At the DFT-PBE level, LiCr2InF8 [I422] (spins ferromagnetic) shows an E_f of -2.41 eV per atom.
At the DFT (LDA) level, SSe2Sn6Te3 [C2/m] (at the lattice parameters of Ge6SSe2Te3) (remark: doubtful: so small a gap may close between the k-points) shows a computed band gap of 0.07 eV.
According to r2SCAN+rVV10, NbWS4 [Cm] (+2.4% biaxial strain in the (100) plane) has an electronic density of states near the Fermi level (within about 0.2 eV) of 0.390 states/eV per atom.
According to DFT (r2SCAN), HfSi3O8 [C222] (remark: without LO-TO splitting) has a maximum zone-center phonon frequency (no LO-TO splitting) of 952 cm^-1.